Calculated properties

- cubic Ta (tantalum) (space group Im-3m), vacancy-mediated Si diffusion, on Ta's site, paired with a vacancy of Ta: r²SCAN (remark: this method missed its lab check on differences between solutes) activation energy for diffusion including vacancy formation, thermal equilibrium vacancies 3.52 eV, activation energy of diffusion at a fixed vacancy concentration 0.36 eV